DFT results

Calculations on an I atom (bonded to Si of the surface) of reacted SiH2I2 (split into FH2ISi (with F from the slab, with no bond to the surface) and I (on Si)) on Si(100)-(2×1):F with F–Si–Si–F dimers (coverage 0.85 per nm²) with PBEsol ΔSCF on r²SCAN+rVV10 geometries (remark: not checked against measurements; other products may be lower) yield a chemical shift ΔE<sub>b</sub> of the iodine 3d5/2 binding energy relative to iodine bonded to silicon in SiH<sub>2</sub>I<sub>2</sub> vapour of -0.95 eV.

With r²SCAN ΔSCF on r²SCAN+rVV10 geometries, we obtain for an I atom (bonded to Hf, and to Ge of the surface; I-Hf 2.75 Å, I-surface Ge 2.90 Å) of intact adsorbed HfI4 on bare Ge(100), with buckled dimers (p(2×2)) (coverage 0.78 per nm²) (remark: not checked against measurements) a chemical shift ΔE<sub>b</sub> of the iodine 3d5/2 binding energy relative to iodine bonded to hafnium in HfI<sub>4</sub> vapour of -0.96 eV, an initial-state component of the I 3d5/2 binding energy shift with respect to I bound to Hf in gaseous HfI<sub>4</sub> of 1.00 eV and a final-state relaxation contribution to the I 3d5/2 chemical shift from iodine bonded to hafnium in the free HfI<sub>4</sub> molecule of -1.96 eV.